[r2SCAN meta-GGA] Hf3ZrRu4 (space group C2/m): density of states within about 0.4 eV of the Fermi energy = 0.253 states/eV per atom